DFT results

Crystal & Case & Theory & Remark & Local magnetic moment on the Ru atom in charge state +2, within its PAW sphere [Bohr magnetons] & Local magnetic moment on the Ru atom in charge state -2, within its PAW sphere [Bohr magnetons] & Local magnetic moment on the Ru atom in charge state -3, within its PAW sphere [Bohr magnetons] \\
\hline
zircon-type ZrSiO4 & Ru replacing Si & DFT-r2SCAN & the spin is unsure & 1.13 & 1.54 & 0.91 \\